{"compound": "ferroelectric LiTaO3", "space_group": "R3c", "system": "+2% uniaxial strain along [11-20]", "method": "DFT-PBEsol", "electron band mass [m₀]": 0.82}
{"compound": "Ge2As2Te5", "space_group": "P-3m1, No. 164", "system": "biaxially strained by +2.4% in the (0001) plane, cell otherwise fixed", "method": "r²SCAN+rVV10", "electron band mass [m₀]": 0.07}
{"compound": "ordered Na0.5Li0.5NbO3", "space_group": "R3, No. 146", "system": "ε_biax = +1.5% in the (11-20) plane", "method": "DFT-PBEsol", "electron band mass [m₀]": 1.08}
{"compound": "CdZnSSe", "space_group": "P3m1", "system": "+3.6% uniaxial strain along [0001], other dimensions held", "method": "DFT-PBEsol", "electron band mass [m₀]": 0.08}
{"compound": "Li2W2O7", "space_group": "P-1, No. 2", "system": "ε_biax = -1% in the (001) plane", "method": "DFT-PBEsol", "electron band mass [m₀]": 3.32}
{"compound": "Pb3ZrHf2O9", "space_group": "Cmmm, No. 65", "method": "DFT (LDA)", "remark": "doubtful", "electron band mass [m₀]": 0.27}
{"compound": "ordered In0.4Ga0.6P", "space_group": "R3m, No. 160", "system": "ε_biax = -0.75% in the (0001) plane", "method": "DFT-PBEsol", "electron band mass [m₀]": 0.09}
{"compound": "zinc-blende ZnSe", "system": "ε_biax = +3.6% in the (001) plane", "method": "LDA (VWN)", "electron band mass [m₀]": 0.07, "observed": "unstrained ZnSe (zincblende, F-43m): electron mass = 0.14 m_e"}
{"compound": "ordered Sn0.5Si0.5O2", "space_group": "I-4, No. 82", "system": "ε_biax = +0.5% in the (110) plane", "method": "PBE+D3(BJ)", "electron band mass [m₀]": 0.61}
{"compound": "GeSi2N4", "space_group": "Pm", "method": "MS2", "electron band mass [m₀]": 0.37}
{"compound": "WSSe", "space_group": "P-6m2, No. 187", "system": "ε_biax = -1% in the (0001) plane", "method": "GFN1-xTB (tight binding)", "remark": "doubtful", "electron band mass [m₀]": 0.63}
{"compound": "C-type La2O3", "method": "DFT-PBE", "electron band mass [m₀]": 0.67}